Simulation summary

MACE-MPA-0 (machine-learned potential) run on Al3NiTa2 (R-3m, rhombohedral) finished: min. optical phonon freq. at Γ (imag. as negative) = 102.5 cm^-1
DFT-PBEsol run on AlYSi2O7 (C2, monoclinic) finished: min. optical phonon freq. at Γ (imag. as negative) = 109.7 cm^-1, mean high-frequency relative permittivity = 3.304, direction-averaged n(0) = 1.818
DFT-PBEsol run on AgSc2Si2 (P4/mbm, tetragonal) finished: min. optical phonon freq. at Γ (imag. as negative) = 79.57 cm^-1, ab-plane electron-phonon resistivity at 300 K = 28.88 μΩ·cm, 300 K lattice-scattering resistivity along c = 32.93 μΩ·cm, λ_ep = 0.342, mean free path of electrons at 300 K = 5.634 nm
DFT-PBEsol run on Al3InP2As2 (R3m, rhombohedral), at p = 6 GPa finished: min. optical phonon freq. at Γ (imag. as negative) = 42.70 cm^-1, mean high-frequency relative permittivity = 9.245, direction-averaged n(0) = 3.041, double refraction (n_e − n_o) = 0.029
MACE-MPA-0 (machine-learned potential) run on W2RuCuAl8 (P312) finished: min. optical phonon freq. at Γ (imag. as negative) = 80.85 cm^-1
DFT-PBEsol run on wurtzite CdS (P63mc), +2% uniaxial strain along [0001] finished: min. optical phonon freq. at Γ (imag. as negative) = 43.02 cm^-1
DFT-HSE06 run on Al3Ag2La (P6/mmm, hexagonal) finished: min. optical phonon freq. at Γ (imag. as negative) = 90.61 cm^-1
DFT-HSE06 run on Zr8Si3Ge (P422, tetragonal) finished: min. optical phonon freq. at Γ (imag. as negative) = 139.4 cm^-1